{"compound": "KMnP(100) surface", "space_group": "P4/nmm", "system": "t_film = 3.8 Å", "method": "PBE", "remark": "not the ground state", "DOS near E_F (about ±0.2 eV) [states/eV per atom]": 0.569, "spin polarization P close to the Fermi level [%]": -25.34, "maximum atom-resolved spin moment [μB]": 2.990}
{"compound": "Fe2CoCu(110) surface", "space_group": "Pmmm", "system": "t_film = 4.0 Å", "method": "LDA", "remark": "doubtful", "DOS near E_F (about ±0.2 eV) [states/eV per atom]": 1.150, "spin polarization P close to the Fermi level [%]": -52.78}